DFT results

- monoclinic zirconium oxide, Ba on the Zr site, charge -1, spin 1/2, about C1 symmetry, nucleus: Zr with 7 O at 2.02 to 2.35 Å, 2.14 Å from the atom with the most spin: PBEsol on HSE06 geometries (remark: this charge is never the stable one; the isotropic part lacks core polarization) ⁹¹Zr anisotropic hyperfine coupling constant b (A∥ = a + 2b) -2.31 MHz